Compound & Symmetry & Theory & Calculated energy band gap [eV] \\
\hline
Nb₅SiB₄ & #59 & PBE & 0.00 \\